formula  symmetry  functional  energy of formation [eV per atom]
Ba$_{2}$ScAlO$_{5}$  Cm  r²SCAN  -3.28
CdAlRhO$_{4}$  P4$_{1}$22  r²SCAN  -1.90
Sr2SnSe4  Ama2  r2SCAN+rVV10  -1.54
Ca$_{3}$Cu$_{2}$Ni(PO$_{4}$)$_{4}$  P2$_{1}$  r2SCAN+U  -2.55